Simulation summary

Cd2AsBr [P3m1], +1% biaxial strain in the (0001) plane, other dimensions held; DFT (PBEsol); calculated bandgap energy: 0.00 eV
AuScF4 [Cmmm, orthorhombic]; r2SCAN+D3(BJ)-ATM; calculated bandgap energy: 1.21 eV